Relaxed structures from a DFT study of Y on Ta's site at the 1/2⟨111⟩ 71° mixed dislocation in Ta (Im-3m)

They can include metastable forms and reference structures, such as a clean host or a free molecule. Learned potentials proposed many of the starting structures, and made any amorphous part.

The defect in the dipole's cell (Ta413Y), relaxed in PBEsol with the first 225 atoms held:
414
Lattice="30.8487 0 -0.4737 1.2608 27.9065 0.4453 0 0 8.5265" pbc="T T T"
Ta 30.353 10.195 -0.191
Ta 22.396 5.496 -0.124
Ta 30.56 5.538 -0.113
Ta 26.447 7.771 -0.126
Ta 18.468 7.927 -0.065
Ta 22.48 10.155 -0.084
Ta 14.782 10.532 0.032
Ta 14.874 15.332 0.028
Ta 7.152 10.682 0.148
Ta 10.999 13.112 0.087
Ta 7.092 15.407 0.147
Ta 3.541 8.005 0.234
Ta 10.897 8.396 0.165
Ta 3.28 12.8 0.208
Ta 4.018 3.467 0.433
Ta 8.194 5.916 0.442
Ta 8.321 1.388 0.553
Ta 12.544 3.618 0.685
Ta 25.112 5.465 0.83
Ta 16.938 5.655 0.817
Ta 29.119 7.811 0.797
Ta 25.105 10.104 0.831
Ta 21.11 7.844 0.857
Ta 17.312 10.373 0.935
Ta 13.34 8.198 1.018
Ta 13.573 13.009 0.996
Ta 13.613 17.757 0.997
Ta 9.647 20.142 1.04
Ta 5.534 22.376 1.026
Ta 9.606 24.735 1.019
Ta 5.402 26.893 0.951
Ta 6.077 8.172 1.098
Ta 9.707 10.812 1.052
Ta 5.829 12.969 1.112
Ta 9.69 15.467 1.05
Ta 5.74 17.719 1.105
Ta 13.751 26.983 1.077
Ta 2.086 10.318 1.183
Ta 2.459 5.63 1.303
Ta 2.677 1.157 1.415
Ta 6.875 3.611 1.431
Ta 11.108 1.388 1.567
Ta 15.388 3.482 1.689
Ta 11.217 5.923 1.664
Ta 27.736 10.117 1.745
Ta 27.831 5.48 1.782
Ta 19.676 5.563 1.765
Ta 23.771 7.785 1.788
Ta 19.88 10.25 1.843
Ta 15.867 8.04 1.885
Ta 8.526 8.387 1.937
Ta 16.119 12.861 1.906
Ta 8.203 26.988 1.936
Ta 12.26 10.707 1.957
Ta 8.401 13.1 2.016
Ta 12.291 15.434 1.957
Ta 8.356 17.796 2.011
Ta 12.322 20.127 1.968
Ta 8.263 22.433 1.974
Ta 12.353 24.729 1.994
Ta 4.626 10.489 2.079
Ta 0.728 12.636 2.148
Ta 4.515 15.278 2.082
Ta 0.925 7.888 2.187
Ta 1.184 3.33 2.306
Ta 5.258 5.752 2.266
Ta 5.515 1.293 2.397
Ta 9.711 3.66 2.478
Ta 13.907 1.295 2.568
Ta 22.396 5.496 2.718
Ta 30.56 5.538 2.73
Ta 14.147 5.773 2.69
Ta 26.447 7.771 2.716
Ta 30.353 10.195 2.651
Ta 18.468 7.927 2.778
Ta 22.48 10.155 2.758
Ta 14.782 10.532 2.874
Ta 10.998 13.112 2.929
Ta 14.874 15.332 2.871
Ta 10.988 17.809 2.925
Ta 10.982 22.448 2.926
Ta 6.848 24.683 2.892
Ta 10.978 27.022 2.926
Ta 10.897 8.396 3.007
Ta 7.152 10.682 2.99
Ta 7.092 15.407 2.989
Ta 6.974 20.103 2.959
Ta 3.541 8.005 3.076
Ta 3.28 12.8 3.051
Ta 4.018 3.467 3.275
Ta 8.194 5.916 3.284
Ta 8.321 1.388 3.396
Ta 12.544 3.618 3.527
Ta 29.119 7.81 3.639
Ta 25.112 5.465 3.672
Ta 16.938 5.655 3.659
Ta 21.11 7.844 3.699
Ta 25.105 10.104 3.673
Ta 17.312 10.373 3.777
Ta 13.573 13.009 3.838
Ta 13.613 17.757 3.839
Ta 5.402 26.893 3.793
Ta 6.078 8.172 3.94
Ta 13.341 8.199 3.86
Ta 9.707 10.812 3.894
Ta 9.69 15.466 3.893
Ta 5.74 17.719 3.947
Ta 9.647 20.142 3.882
Ta 5.534 22.376 3.869
Ta 9.606 24.735 3.861
Ta 13.751 26.983 3.919
Ta 2.086 10.318 4.026
Ta 5.829 12.969 3.954
Ta 2.459 5.63 4.145
Ta 2.677 1.157 4.257
Ta 6.875 3.611 4.273
Ta 11.108 1.388 4.409
Ta 15.388 3.482 4.531
Ta 11.216 5.923 4.506
Ta 27.831 5.48 4.624
Ta 19.676 5.563 4.607
Ta 23.771 7.785 4.63
Ta 27.736 10.117 4.587
Ta 15.867 8.04 4.727
Ta 19.88 10.25 4.685
Ta 16.119 12.861 4.748
Ta 8.527 8.387 4.779
Ta 12.26 10.707 4.799
Ta 12.291 15.434 4.799
Ta 12.322 20.127 4.81
Ta 8.263 22.433 4.816
Ta 12.353 24.729 4.836
Ta 8.203 26.988 4.778
Ta 4.626 10.489 4.921
Ta 8.401 13.1 4.858
Ta 4.515 15.278 4.924
Ta 8.356 17.796 4.853
Ta 0.925 7.888 5.029
Ta 0.728 12.636 4.99
Ta 1.184 3.33 5.148
Ta 5.258 5.752 5.108
Ta 5.515 1.293 5.239
Ta 9.711 3.66 5.32
Ta 13.907 1.295 5.41
Ta 14.147 5.773 5.532
Ta 30.353 10.195 5.493
Ta 22.396 5.496 5.561
Ta 30.56 5.538 5.572
Ta 26.447 7.771 5.558
Ta 18.468 7.927 5.62
Ta 22.48 10.155 5.601
Ta 14.782 10.532 5.716
Ta 14.874 15.332 5.713
Ta 6.848 24.683 5.734
Ta 10.897 8.396 5.849
Ta 7.152 10.682 5.833
Ta 10.999 13.113 5.771
Ta 7.092 15.407 5.831
Ta 10.988 17.809 5.767
Ta 6.974 20.103 5.801
Ta 10.982 22.448 5.768
Ta 10.978 27.022 5.768
Ta 3.541 8.005 5.918
Ta 3.28 12.8 5.893
Ta 4.018 3.467 6.117
Ta 8.194 5.916 6.127
Ta 8.321 1.388 6.238
Ta 12.544 3.618 6.369
Ta 25.112 5.465 6.514
Ta 16.938 5.655 6.501
Ta 21.11 7.843 6.541
Ta 29.119 7.811 6.482
Ta 25.105 10.104 6.515
Ta 17.312 10.373 6.619
Ta 5.402 26.893 6.635
Ta 13.341 8.198 6.702
Ta 9.707 10.812 6.736
Ta 13.573 13.009 6.68
Ta 9.69 15.467 6.735
Ta 13.613 17.757 6.681
Ta 9.647 20.142 6.724
Ta 5.534 22.376 6.711
Ta 9.606 24.735 6.703
Ta 6.077 8.172 6.782
Ta 5.829 12.969 6.796
Ta 5.74 17.719 6.789
Ta 13.751 26.983 6.761
Ta 2.086 10.318 6.868
Ta 2.459 5.63 6.987
Ta 2.677 1.157 7.099
Ta 6.875 3.611 7.115
Ta 11.108 1.388 7.251
Ta 11.217 5.923 7.347
Ta 15.388 3.482 7.373
Ta 19.676 5.563 7.45
Ta 27.736 10.117 7.43
Ta 27.831 5.48 7.467
Ta 23.771 7.785 7.473
Ta 19.88 10.25 7.527
Ta 15.867 8.04 7.57
Ta 8.527 8.387 7.621
Ta 12.26 10.707 7.641
Ta 16.119 12.861 7.591
Ta 12.291 15.434 7.642
Ta 8.203 26.988 7.62
Ta 8.401 13.1 7.7
Ta 8.356 17.796 7.695
Ta 12.322 20.127 7.653
Ta 8.263 22.433 7.659
Ta 12.353 24.729 7.678
Ta 4.626 10.49 7.763
Ta 0.728 12.636 7.832
Ta 4.515 15.278 7.767
Ta 0.925 7.888 7.871
Ta 1.184 3.33 7.99
Ta 5.258 5.752 7.95
Ta 5.515 1.293 8.081
Ta 9.712 3.66 8.162
Ta 13.907 1.295 8.252
Ta 14.147 5.772 8.374
Ta 10.988 17.809 8.61
Ta 6.974 20.103 8.643
Ta 10.982 22.448 8.611
Ta 6.848 24.683 8.577
Ta 10.978 27.022 8.611
Ta 22.347 0.937 -0.16
Ta 18.209 3.348 -0.178
Ta 30.264 14.952 -0.2
Ta 26.487 3.185 -0.102
Ta 26.407 12.439 -0.14
Ta 22.508 14.875 -0.081
Ta 30.698 1.032 -0.034
Ta 18.656 12.708 -0.025
Ta 19.142 22.256 0.096
Ta 19.358 26.754 0.207
Ta 23.499 24.374 0.263
Ta 27.787 26.546 0.373
Ta 28.113 22.037 0.518
Ta 16.729 1.163 0.713
Ta 25.116 0.901 0.838
Ta 20.987 3.245 0.794
Ta 29.005 12.508 0.765
Ta 25.096 14.772 0.826
Ta 28.934 17.25 0.765
Ta 25.131 19.386 0.789
Ta 29.245 3.234 0.866
Ta 21.214 12.569 0.888
Ta 17.425 15.195 0.942
Ta 21.284 17.356 0.884
Ta 17.611 19.985 0.977
Ta 13.694 22.418 1.037
Ta 1.264 24.467 0.959
Ta 1.7 19.905 1.14
Ta 21.92 22.131 1.069
Ta 17.875 24.568 1.095
Ta 1.96 15.116 1.177
Ta 22.179 26.632 1.206
Ta 26.42 24.266 1.33
Ta 30.601 26.64 1.366
Ta 30.894 22.169 1.503
Ta 19.55 1.028 1.696
Ta 27.696 14.812 1.737
Ta 31.453 17.432 1.669
Ta 27.89 0.93 1.826
Ta 23.74 3.184 1.767
Ta 23.802 12.466 1.799
Ta 23.809 17.149 1.802
Ta 27.516 19.569 1.791
Ta 19.963 15.041 1.85
Ta 16.206 17.662 1.913
Ta 20.208 19.863 1.87
Ta 4.072 24.587 1.928
Ta 4.318 20.02 2.038
Ta 16.411 22.351 1.99
Ta 20.701 24.431 2.069
Ta 16.541 26.887 2.067
Ta 24.979 21.955 2.24
Ta 24.988 26.529 2.202
Ta 29.264 24.323 2.343
Ta 30.261 14.955 2.641
Ta 29.986 19.757 2.63
Ta 22.345 0.927 2.686
Ta 26.487 3.182 2.74
Ta 18.21 3.348 2.664
Ta 26.407 12.441 2.703
Ta 26.384 17.087 2.692
Ta 22.732 19.706 2.733
Ta 30.695 1.028 2.806
Ta 18.657 12.709 2.816
Ta 22.512 14.88 2.762
Ta 18.769 17.534 2.823
Ta 2.58 26.764 2.82
Ta 14.978 20.069 2.898
Ta 2.802 22.281 2.928
Ta 19.142 22.255 2.936
Ta 3.152 17.595 3.041
Ta 15.103 24.67 2.965
Ta 23.55 24.287 3.078
Ta 19.361 26.75 3.05
Ta 27.779 26.531 3.21
Ta 27.986 22.026 3.339
Ta 16.731 1.162 3.554
Ta 20.987 3.245 3.636
Ta 29.005 12.509 3.607
Ta 28.93 17.254 3.606
Ta 25.154 19.424 3.609
Ta 25.112 0.89 3.678
Ta 29.246 3.234 3.707
Ta 21.214 12.571 3.73
Ta 25.098 14.776 3.668
Ta 21.291 17.363 3.722
Ta 17.426 15.194 3.783
Ta 17.615 19.986 3.818
Ta 1.258 24.457 3.803
Ta 21.921 22.137 3.91
Ta 13.695 22.418 3.88
Ta 17.881 24.566 3.936
Ta 1.96 15.116 4.019
Ta 1.695 19.907 3.98
Ta 22.184 26.616 4.041
Ta 26.392 24.239 4.162
Ta 30.597 26.63 4.205
Ta 30.879 22.167 4.344
Ta 19.552 1.027 4.538
Ta 31.452 17.432 4.508
Ta 23.739 3.185 4.607
Ta 23.802 12.466 4.641
Ta 27.696 14.814 4.578
Ta 23.815 17.154 4.641
Ta 27.893 0.932 4.668
Ta 19.963 15.042 4.692
Ta 27.529 19.567 4.659
Ta 20.206 19.862 4.712
Ta 16.206 17.662 4.755
Ta 24.814 21.949 4.843
Ta 16.41 22.352 4.832
Ta 4.073 24.587 4.771
Ta 4.318 20.02 4.88
Ta 20.695 24.431 4.915
Ta 16.542 26.887 4.908
Ta 24.985 26.526 5.043
Ta 29.265 24.324 5.183
Ta 22.341 0.935 5.526
Ta 18.21 3.348 5.506
Ta 26.408 12.441 5.544
Ta 30.263 14.954 5.484
Ta 26.385 17.08 5.536
Ta 30.003 19.751 5.475
Ta 30.698 1.031 5.648
Ta 26.486 3.182 5.581
Ta 22.51 14.876 5.602
Ta 22.718 19.692 5.572
Ta 18.656 12.709 5.658
Ta 18.766 17.531 5.664
Ta 14.976 20.07 5.74
Ta 2.583 26.765 5.66
Ta 2.803 22.28 5.768
Ta 19.134 22.255 5.779
Ta 15.103 24.669 5.807
Ta 3.152 17.594 5.883
Ta 23.545 24.307 5.903
Ta 19.357 26.756 5.892
Ta 27.796 26.561 6.042
Ta 28.072 22.031 6.185
Ta 16.729 1.164 6.396
Ta 29.005 12.508 6.45
Ta 28.933 17.252 6.447
Ta 25.136 19.384 6.43
Ta 25.112 0.904 6.525
Ta 20.987 3.247 6.478
Ta 29.246 3.235 6.549
Ta 25.096 14.771 6.51
Ta 21.214 12.57 6.572
Ta 17.424 15.194 6.625
Ta 21.285 17.355 6.566
Ta 1.268 24.462 6.644
Ta 17.607 19.983 6.66
Ta 21.874 22.142 6.743
Ta 13.694 22.418 6.722
Ta 1.705 19.905 6.824
Ta 17.877 24.571 6.781
Ta 1.961 15.116 6.861
Ta 22.182 26.623 6.881
Ta 26.493 24.362 6.984
Ta 30.608 26.641 7.05
Ta 30.896 22.17 7.186
Ta 19.549 1.032 7.377
Ta 27.698 14.812 7.421
Ta 31.455 17.431 7.352
Ta 27.896 0.94 7.515
Ta 23.74 3.188 7.451
Ta 23.801 12.463 7.483
Ta 19.959 15.038 7.534
Ta 23.811 17.137 7.484
Ta 27.528 19.546 7.491
Ta 16.204 17.661 7.597
Ta 20.196 19.862 7.555
Ta 4.075 24.588 7.613
Ta 4.321 20.02 7.723
Ta 16.41 22.353 7.676
Y 25.008 21.974 7.808
Ta 20.691 24.437 7.758
Ta 16.541 26.888 7.751
Ta 24.987 26.532 7.888
Ta 29.285 24.338 8.025
Ta 29.999 19.756 8.314
Ta 26.382 17.077 8.379
Ta 22.693 19.65 8.406
Ta 18.764 17.531 8.506
Ta 2.584 26.768 8.503
Ta 14.977 20.07 8.582
Ta 2.806 22.283 8.61
Ta 15.102 24.67 8.649
Ta 3.153 17.594 8.725

The defect in the dipole's cell (Ta413Y), relaxed in PBEsol with the first 225 atoms held:
414
Lattice="30.8487 0 -0.4737 1.2608 27.9065 0.4453 0 0 8.5265" pbc="T T T"
Ta 30.353 10.195 -0.191
Ta 22.396 5.496 -0.124
Ta 30.56 5.538 -0.113
Ta 26.447 7.771 -0.126
Ta 18.468 7.927 -0.065
Ta 22.48 10.155 -0.084
Ta 30.692 1.021 -0.037
Ta 14.782 10.532 0.032
Ta 7.152 10.682 0.148
Ta 10.999 13.112 0.087
Ta 7.092 15.407 0.147
Ta 3.541 8.005 0.234
Ta 10.897 8.396 0.165
Ta 3.28 12.8 0.208
Ta 4.018 3.467 0.433
Ta 8.194 5.916 0.442
Ta 8.321 1.388 0.553
Ta 12.544 3.618 0.685
Ta 25.112 5.465 0.83
Ta 16.938 5.655 0.817
Ta 29.119 7.811 0.797
Ta 25.105 10.104 0.831
Ta 29 12.507 0.767
Ta 29.246 3.231 0.864
Ta 21.11 7.844 0.857
Ta 17.312 10.373 0.935
Ta 13.34 8.198 1.018
Ta 13.573 13.009 0.996
Ta 9.647 20.142 1.04
Ta 5.534 22.376 1.026
Ta 9.606 24.735 1.019
Ta 5.402 26.893 0.951
Ta 6.077 8.172 1.098
Ta 9.707 10.812 1.052
Ta 5.829 12.969 1.112
Ta 9.69 15.467 1.05
Ta 5.74 17.719 1.105
Ta 2.086 10.318 1.183
Ta 1.963 15.114 1.179
Ta 2.459 5.63 1.303
Ta 2.677 1.157 1.415
Ta 6.875 3.611 1.431
Ta 11.108 1.388 1.567
Ta 11.217 5.923 1.664
Ta 27.736 10.117 1.745
Ta 27.831 5.48 1.782
Ta 19.676 5.563 1.765
Ta 23.771 7.785 1.788
Ta 19.88 10.25 1.843
Ta 15.867 8.04 1.885
Ta 8.526 8.387 1.937
Ta 4.061 24.584 1.924
Ta 8.203 26.988 1.936
Ta 12.26 10.707 1.957
Ta 8.401 13.1 2.016
Ta 12.291 15.434 1.957
Ta 8.356 17.796 2.011
Ta 4.319 20.026 2.043
Ta 8.263 22.433 1.974
Ta 4.626 10.489 2.079
Ta 0.728 12.636 2.148
Ta 4.515 15.278 2.082
Ta 0.925 7.888 2.187
Ta 1.184 3.33 2.306
Ta 5.258 5.752 2.266
Ta 5.515 1.293 2.397
Ta 9.711 3.66 2.478
Ta 22.396 5.496 2.718
Ta 30.56 5.538 2.73
Ta 14.147 5.773 2.69
Ta 26.447 7.771 2.716
Ta 30.353 10.195 2.651
Ta 30.692 1.021 2.806
Ta 18.468 7.927 2.778
Ta 22.48 10.155 2.758
Ta 2.568 26.757 2.815
Ta 14.782 10.532 2.874
Ta 10.998 13.112 2.929
Ta 10.988 17.809 2.925
Ta 2.786 22.284 2.927
Ta 6.848 24.683 2.892
Ta 10.978 27.022 2.926
Ta 10.897 8.396 3.007
Ta 7.152 10.682 2.99
Ta 7.092 15.407 2.989
Ta 3.157 17.596 3.046
Ta 6.974 20.103 2.959
Ta 3.541 8.005 3.076
Ta 3.28 12.8 3.051
Ta 4.018 3.467 3.275
Ta 8.194 5.916 3.284
Ta 8.321 1.388 3.396
Ta 12.544 3.618 3.527
Ta 29.119 7.81 3.639
Ta 29 12.507 3.609
Ta 29.246 3.231 3.706
Ta 25.112 5.465 3.672
Ta 16.938 5.655 3.659
Ta 21.11 7.844 3.699
Ta 25.105 10.104 3.673
Ta 17.312 10.373 3.777
Ta 13.573 13.009 3.838
Ta 5.402 26.893 3.793
Ta 6.078 8.172 3.94
Ta 13.341 8.199 3.86
Ta 9.707 10.812 3.894
Ta 9.69 15.466 3.893
Ta 5.74 17.719 3.947
Ta 9.647 20.142 3.882
Ta 5.534 22.376 3.869
Ta 9.606 24.735 3.861
Ta 2.086 10.318 4.026
Ta 5.829 12.969 3.954
Ta 1.963 15.114 4.021
Ta 2.459 5.63 4.145
Ta 2.677 1.157 4.257
Ta 6.875 3.611 4.273
Ta 11.108 1.388 4.409
Ta 11.216 5.923 4.506
Ta 27.831 5.48 4.624
Ta 19.676 5.563 4.607
Ta 23.771 7.785 4.63
Ta 27.736 10.117 4.587
Ta 15.867 8.04 4.727
Ta 19.88 10.25 4.685
Ta 8.527 8.387 4.779
Ta 12.26 10.707 4.799
Ta 12.291 15.434 4.799
Ta 8.263 22.433 4.816
Ta 4.061 24.584 4.767
Ta 8.203 26.988 4.778
Ta 4.626 10.489 4.921
Ta 8.401 13.1 4.858
Ta 4.515 15.278 4.924
Ta 8.356 17.796 4.853
Ta 4.319 20.026 4.885
Ta 0.925 7.888 5.029
Ta 0.728 12.636 4.99
Ta 1.184 3.33 5.148
Ta 5.258 5.752 5.108
Ta 5.515 1.293 5.239
Ta 9.711 3.66 5.32
Ta 14.147 5.773 5.532
Ta 30.353 10.195 5.493
Ta 30.692 1.021 5.648
Ta 22.396 5.496 5.561
Ta 30.56 5.538 5.572
Ta 26.447 7.771 5.558
Ta 18.468 7.927 5.62
Ta 22.48 10.155 5.601
Ta 14.782 10.532 5.716
Ta 6.848 24.683 5.734
Ta 2.568 26.757 5.657
Ta 10.897 8.396 5.849
Ta 7.152 10.682 5.833
Ta 10.999 13.113 5.771
Ta 7.092 15.407 5.831
Ta 10.988 17.809 5.767
Ta 6.974 20.103 5.801
Ta 2.786 22.284 5.769
Ta 10.978 27.022 5.768
Ta 3.541 8.005 5.918
Ta 3.28 12.8 5.893
Ta 3.157 17.596 5.889
Ta 4.018 3.467 6.117
Ta 8.194 5.916 6.127
Ta 8.321 1.388 6.238
Ta 12.544 3.618 6.369
Ta 29.246 3.231 6.548
Ta 25.112 5.465 6.514
Ta 16.938 5.655 6.501
Ta 21.11 7.843 6.541
Ta 29.119 7.811 6.482
Ta 25.105 10.104 6.515
Ta 29 12.507 6.451
Ta 17.312 10.373 6.619
Ta 5.402 26.893 6.635
Ta 13.341 8.198 6.702
Ta 9.707 10.812 6.736
Ta 13.573 13.009 6.68
Ta 9.69 15.467 6.735
Ta 9.647 20.142 6.724
Ta 5.534 22.376 6.711
Ta 9.606 24.735 6.703
Ta 6.077 8.172 6.782
Ta 5.829 12.969 6.796
Ta 5.74 17.719 6.789
Ta 2.086 10.318 6.868
Ta 1.963 15.114 6.864
Ta 2.459 5.63 6.987
Ta 2.677 1.157 7.099
Ta 6.875 3.611 7.115
Ta 11.108 1.388 7.251
Ta 11.217 5.923 7.347
Ta 19.676 5.563 7.45
Ta 27.736 10.117 7.43
Ta 27.831 5.48 7.467
Ta 23.771 7.785 7.473
Ta 19.88 10.25 7.527
Ta 15.867 8.04 7.57
Ta 8.527 8.387 7.621
Ta 12.26 10.707 7.641
Ta 12.291 15.434 7.642
Ta 4.061 24.584 7.609
Ta 8.203 26.988 7.62
Ta 8.401 13.1 7.7
Ta 8.356 17.796 7.695
Ta 4.319 20.026 7.727
Ta 8.263 22.433 7.659
Ta 4.626 10.49 7.763
Ta 0.728 12.636 7.832
Ta 4.515 15.278 7.767
Ta 0.925 7.888 7.871
Ta 1.184 3.33 7.99
Ta 5.258 5.752 7.95
Ta 5.515 1.293 8.081
Ta 9.712 3.66 8.162
Ta 14.147 5.772 8.374
Ta 2.568 26.757 8.5
Ta 10.988 17.809 8.61
Ta 6.974 20.103 8.643
Ta 2.786 22.284 8.612
Ta 6.848 24.683 8.577
Ta 10.978 27.022 8.611
Ta 3.157 17.596 8.731
Ta 18.211 3.346 -0.175
Ta 30.259 14.955 -0.199
Ta 22.339 0.94 -0.14
Ta 26.487 3.186 -0.102
Ta 26.41 12.451 -0.141
Ta 22.513 14.851 -0.095
Ta 18.65 12.696 -0.027
Ta 14.858 15.328 0.027
Ta 19.133 22.256 0.094
Ta 19.383 26.737 0.219
Ta 23.701 24.403 0.279
Ta 27.813 26.561 0.381
Ta 28.041 22.032 0.515
Ta 16.74 1.156 0.713
Ta 25.121 0.912 0.849
Ta 20.987 3.247 0.797
Ta 25.107 14.798 0.82
Ta 28.913 17.261 0.759
Ta 25.04 19.553 0.797
Ta 21.216 12.555 0.883
Ta 17.403 15.18 0.933
Ta 21.254 17.267 0.87
Ta 13.598 17.761 0.995
Ta 17.592 19.978 0.958
Ta 13.699 22.427 1.039
Ta 1.256 24.456 0.965
Ta 1.692 19.904 1.14
Y 22.218 22.061 1.082
Ta 17.907 24.557 1.102
Ta 13.758 26.983 1.08
Ta 22.203 26.604 1.218
Ta 26.486 24.298 1.328
Ta 30.606 26.64 1.369
Ta 30.875 22.163 1.499
Ta 19.561 1.027 1.7
Ta 15.39 3.48 1.692
Ta 27.695 14.831 1.737
Ta 31.45 17.435 1.671
Ta 27.898 0.942 1.831
Ta 23.739 3.191 1.771
Ta 23.809 12.466 1.792
Ta 19.947 15.004 1.843
Ta 23.808 17.141 1.776
Ta 27.472 19.576 1.787
Ta 20.137 19.775 1.837
Ta 16.11 12.854 1.907
Ta 16.183 17.659 1.904
Ta 12.315 20.135 1.966
Ta 16.425 22.352 1.987
Ta 12.355 24.733 1.994
Ta 20.706 24.466 2.127
Ta 16.557 26.879 2.072
Ta 25.007 26.547 2.222
Ta 25.274 22.028 2.26
Ta 29.287 24.34 2.352
Ta 13.911 1.293 2.571
Ta 30.258 14.956 2.642
Ta 29.968 19.756 2.628
Ta 22.344 0.939 2.699
Ta 26.487 3.186 2.742
Ta 18.21 3.344 2.667
Ta 26.409 12.453 2.701
Ta 22.515 14.852 2.749
Ta 26.373 17.136 2.693
Ta 22.644 19.533 2.7
Ta 18.65 12.695 2.816
Ta 18.727 17.496 2.809
Ta 14.86 15.33 2.87
Ta 14.969 20.078 2.893
Ta 10.981 22.452 2.926
Ta 19.168 22.238 2.95
Ta 15.116 24.669 2.969
Ta 23.612 24.311 3.15
Ta 19.376 26.751 3.066
Ta 27.801 26.556 3.226
Ta 28.043 22.038 3.361
Ta 16.738 1.154 3.559
Ta 20.986 3.244 3.64
Ta 28.916 17.262 3.603
Ta 25.079 19.51 3.631
Ta 25.115 0.902 3.686
Ta 21.217 12.558 3.727
Ta 25.107 14.8 3.662
Ta 21.26 17.292 3.71
Ta 17.407 15.182 3.777
Ta 13.6 17.762 3.838
Ta 17.6 19.977 3.8
Ta 1.252 24.456 3.808
Ta 13.699 22.425 3.879
Ta 17.912 24.555 3.941
Ta 13.758 26.983 3.923
Ta 1.685 19.904 3.981
Ta 22.025 22.09 4.021
Ta 22.2 26.609 4.054
Ta 26.443 24.274 4.17
Ta 30.599 26.636 4.214
Ta 30.869 22.163 4.343
Ta 19.556 1.02 4.547
Ta 15.39 3.48 4.533
Ta 31.45 17.434 4.513
Ta 23.738 3.188 4.613
Ta 23.81 12.469 4.633
Ta 27.695 14.832 4.578
Ta 23.816 17.144 4.616
Ta 27.487 19.575 4.635
Ta 27.894 0.938 4.671
Ta 16.11 12.854 4.748
Ta 19.953 15.013 4.686
Ta 16.188 17.661 4.748
Ta 20.175 19.831 4.681
Ta 12.315 20.133 4.808
Ta 16.421 22.353 4.828
Ta 12.356 24.733 4.836
Ta 20.733 24.412 4.94
Ta 16.558 26.877 4.916
Ta 24.981 22.006 5.051
Ta 24.996 26.531 5.055
Ta 29.267 24.322 5.196
Ta 13.912 1.291 5.413
Ta 22.339 0.929 5.538
Ta 18.21 3.346 5.509
Ta 26.411 12.451 5.543
Ta 30.259 14.955 5.484
Ta 26.374 17.137 5.536
Ta 22.674 19.578 5.509
Ta 29.974 19.754 5.471
Ta 26.488 3.186 5.583
Ta 22.517 14.855 5.589
Ta 18.734 17.504 5.647
Ta 18.651 12.698 5.657
Ta 14.86 15.329 5.712
Ta 14.971 20.079 5.735
Ta 19.171 22.241 5.786
Ta 10.981 22.452 5.769
Ta 15.121 24.668 5.81
Ta 19.376 26.74 5.905
Ta 23.587 24.285 5.982
Ta 27.797 26.546 6.059
Ta 27.986 22.019 6.208
Ta 16.74 1.154 6.4
Ta 28.918 17.256 6.442
Ta 25.119 0.904 6.529
Ta 20.985 3.243 6.481
Ta 25.107 14.798 6.504
Ta 25.099 19.534 6.478
Ta 21.218 12.557 6.566
Ta 17.407 15.183 6.619
Ta 21.267 17.292 6.552
Ta 17.593 19.975 6.642
Ta 1.252 24.454 6.65
Ta 13.6 17.762 6.679
Ta 22.006 22.056 6.667
Ta 13.699 22.426 6.722
Ta 1.689 19.904 6.824
Ta 17.91 24.55 6.788
Ta 13.758 26.982 6.763
Ta 22.196 26.606 6.898
Ta 26.457 24.285 7.009
Ta 30.6 26.634 7.053
Ta 30.868 22.161 7.184
Ta 19.554 1.024 7.388
Ta 15.39 3.479 7.376
Ta 27.695 14.833 7.423
Ta 31.45 17.433 7.356
Ta 27.899 0.94 7.512
Ta 23.737 3.188 7.454
Ta 23.81 12.467 7.476
Ta 19.948 15.003 7.525
Ta 23.821 17.127 7.457
Ta 27.497 19.556 7.49
Ta 20.155 19.824 7.515
Ta 16.11 12.854 7.59
Ta 16.184 17.657 7.59
Ta 12.314 20.134 7.651
Ta 16.417 22.351 7.669
Ta 12.355 24.733 7.679
Ta 20.746 24.415 7.759
Ta 16.558 26.88 7.757
Ta 25.16 22.029 7.895
Ta 25.018 26.564 7.89
Ta 29.287 24.328 8.035
Ta 13.912 1.292 8.255
Ta 22.622 19.48 8.315
Ta 29.981 19.752 8.315
Ta 26.367 17.139 8.381
Ta 18.728 17.498 8.49
Ta 14.967 20.076 8.578
Ta 10.98 22.452 8.611
Ta 15.118 24.671 8.654
